First-principles data

Within PBEsol, Hg2PCl (space group P3m1, trigonal) is found to have an electronic DOS in a window of about ±0.2 eV centered on the Fermi energy of 0.156 states/eV per atom.
rhenium carbide (Re3C) (space group Cmcm, orthorhombic) (at 6 GPa) was studied in LDA (VWN), where its electronic DOS in a window of about ±0.2 eV centered on the Fermi energy equals 0.293 states/eV per atom.
cobalt nickel silicide (CoNi2Si6) (space group Immm, orthorhombic) (-2% uniaxial deformation along [010]) was studied in r²SCAN, where its electronic DOS in a window of about ±0.2 eV centered on the Fermi energy equals 0.128 states/eV per atom, its strain energy per atom equals 2.206 meV per atom and its uniaxial stress (+ tensile, − compressive) equals -3.125 GPa.
Within LDA, cobalt silver carbide (CoAgC2) (space group Amm2, orthorhombic) (in the CoAgB2 lattice) is found to have an electronic DOS in a window of about ±0.2 eV centered on the Fermi energy of 0.534 states/eV per atom and a mean carrier speed at the Fermi energy of 2.885 10⁵ m/s.
Within revPBE, a two-dimensional structure of zirconium molybdenum selenide (ZrMoSe4) (in-plane uniaxial ε = +2%, ⊥ shortest lattice translation) is found to have an electronic DOS in a window of about ±0.2 eV centered on the Fermi energy of 0.528 states/eV per atom.
TaTiS2Se2 (space group C2/m, monoclinic) (biaxially strained by -0.75% in the (100) plane) was studied in PBE+D3(BJ), where its electronic DOS in a window of about ±0.2 eV centered on the Fermi energy equals 0.412 states/eV per atom, its strain energy per atom equals 1.354 meV per atom and its mean in-plane normal stress in the tension-positive convention equals -1.349 GPa.
Within r²SCAN, B2 AlPt is found to have an electronic DOS in a window of about ±0.2 eV centered on the Fermi energy of 0.315 states/eV per atom.
Within PBEsol, fluorite-type cobalt disilicide (space group Fm-3m, cubic) (shear strain of +1.5% between the [001] and [110] directions) is found to have an electronic DOS in a window of about ±0.2 eV centered on the Fermi energy of 0.353 states/eV per atom and a mean carrier speed at the Fermi energy of 7.300 10⁵ m/s.